| Compound | Symmetry | Case | Theory | Remark | Result |
|---|---|---|---|---|---|
| LuSi₂NbO₈ | I4̄ | - | HSE06 | - | cell parameter a 4.703 Å; cell parameter along the c axis 10.57 Å |
| Pd2Au2Bi | P4/mbm | In substituting for Au, 1 in 12 | PBEsol | - | cell parameter a 7.308 Å; cell parameter along the c axis 3.445 Å; ⟨d⟩ from the doped site to its 6 NNs 2.689 Å; volume change per atom 0.462 % |
| Ga₇AlN₅P₃ | Pm | C incorporated on the N sublattice (site 1 of 5), 1 in 10 | r2SCAN | - | cell parameter a 5.698 Å; cell length b 3.349 Å; cell parameter along the c axis 12.00 Å; ⟨d⟩ from the doped site to its 4 NNs 1.993 Å; volume change per atom 0.046 % |
| Mg₃Y₃AgCuZn | P6̄ | - | r2SCAN | - | cell parameter a 7.538 Å; cell parameter along the c axis 4.116 Å |
| Nb₂AsP | Imm2 | - | r2SCAN | - | cell parameter a 3.388 Å; cell length b 10.22 Å; cell parameter along the c axis 11.60 Å; calculated density 7.233 g/cm^3; nearest-neighbor distance averaged over all atoms 2.567 Å; smallest interatomic separation 2.557 Å |
| MnFe₅Pd₃Ni₃ | Cm | - | PBEsol | - | cell parameter a 10.89 Å; cell length b 3.678 Å; cell parameter along the c axis 8.146 Å |
| Rb₃NaAu₂Sb₂ | Pm | - | HSE06 | - | cell parameter a 6.459 Å; cell length b 6.630 Å; cell parameter along the c axis 6.938 Å; calculated density 5.349 g/cm^3; nearest-neighbor distance averaged over all atoms 3.115 Å; average bond length from Sb to its 2 closest atoms 2.657 Å |
| CuAl2-type Ta₂Ni | I4/mcm | Fe incorporated on the Ni sublattice, 1 in 8 | r2SCAN | - | cell parameter a 6.172 Å; cell parameter along the c axis 4.876 Å; ⟨d⟩ from the doped site to its 10 NNs 2.574 Å; volume change per atom -0.085 % |
| Nb₂AlC MAX phase | - | Cr incorporated on the Al sublattice, 1 in 8 | r2SCAN | - | cell parameter a 3.105 Å; cell parameter along the c axis 14.01 Å; ⟨d⟩ from the doped site to its 12 NNs 3.004 Å; volume change per atom 0.432 % |
| Ta₃Nb₃Pt₂ | R32 | - | r2SCAN | - | cell parameter a 7.304 Å; cell parameter along the c axis 8.964 Å; calculated density 14.58 g/cm^3; nearest-neighbor distance averaged over all atoms 2.651 Å; smallest interatomic separation 2.584 Å |
| Y₃Ni₆Al₂ | Im3̄m | Hf incorporated on the Y sublattice, 1 in 12 | r2SCAN | - | cell parameter a 8.849 Å; ⟨d⟩ from the doped site to its 12 NNs 2.887 Å; volume change per atom -1.095 % |
| mercury chromite | I4₁/amd | - | r2SCAN | - | cell parameter a 6.160 Å; cell parameter along the c axis 8.622 Å |
| AuAg₅Zn₆ | Cmmm | Al incorporated on the Zn sublattice (next to 6 Ag and 2 Au), 1 in 18 | r2SCAN | doubtful: the k-mesh, or the interpolation on it, may be too coarse | cell parameter a 4.349 Å; cell length b 13.07 Å; cell parameter along the c axis 6.563 Å |
| In8P3As2Sb3 | Cm | C substituting for P (site 1 of 3), 1 in 9 | r2SCAN | - | cell parameter a 7.498 Å; cell length b 4.335 Å; cell parameter along the c axis 28.95 Å; ⟨d⟩ from the doped site to its 4 NNs 2.264 Å; volume change per atom -1.937 % |
| LaZnSn | P6₃/mmc | Ba incorporated on the La sublattice (site 1 of 2), 1 in 12 | r2SCAN | - | cell parameter a 4.591 Å; cell parameter along the c axis 17.55 Å; ⟨d⟩ from the doped site to its 12 NNs 3.646 Å; volume change per atom 1.489 % |
| Ti6In2O | Fm-3m | - | r2SCAN | - | cell parameter a 8.329 Å; calculated density 6.124 g/cm^3; nearest-neighbor distance averaged over all atoms 2.340 Å; smallest interatomic separation 2.166 Å |
| B₃As₂Sb | I4̄m2 | S incorporated on the As sublattice, 1 in 10 | r2SCAN | - | cell parameter a 3.486 Å; cell parameter along the c axis 14.81 Å; ⟨d⟩ from the doped site to its 4 NNs 2.050 Å; volume change per atom -0.991 % |
| HfZrSSe₃ | P3m1 | Sb incorporated on the S sublattice (next to 3 Zr), 1 in 6 | r2SCAN+D3(BJ) | - | cell parameter a 3.748 Å; ⟨d⟩ from the doped site to its 3 NNs 2.881 Å; volume change per atom 0.346 % |
| Sc₃Sb₂Te | P6₃/mmc | - | r2SCAN | - | cell parameter a 4.168 Å; cell parameter along the c axis 20.36 Å |
| TiWCoPt | Pmmm | Sc incorporated on the Ti sublattice, 1 in 8 | r2SCAN | - | cell parameter a 3.689 Å; cell length b 3.856 Å; cell parameter along the c axis 3.970 Å; ⟨d⟩ from the doped site to its 12 NNs 2.766 Å; volume change per atom 0.898 % |
| La₅Pd₂Al | Fmmm | Pb incorporated on the Al sublattice, 1 in 4 | r2SCAN | - | cell parameter a 11.64 Å; cell length b 11.64 Å; cell parameter along the c axis 13.86 Å; ⟨d⟩ from the doped site to its 10 NNs 3.484 Å; volume change per atom 1.124 % |
| In₂PAs | Cm | C incorporated on the P sublattice (site 1 of 4), 1 in 8 | r2SCAN | - | cell parameter a 13.98 Å; cell length b 4.179 Å; cell parameter along the c axis 14.64 Å; ⟨d⟩ from the doped site to its 4 NNs 2.224 Å; volume change per atom -2.724 % |
| Ru₃PtPd₂Si₃ | Pm | Zn incorporated on the Pt sublattice, 1 in 4 | r2SCAN | - | cell parameter a 6.147 Å; cell length b 3.737 Å; cell parameter along the c axis 6.076 Å; ⟨d⟩ from the doped site to its 12 NNs 2.666 Å; volume change per atom -0.323 % |
| Pt₂Cu₂Al | R3̄m | - | r2SCAN | - | cell parameter a 2.728 Å; cell parameter along the c axis 32.10 Å |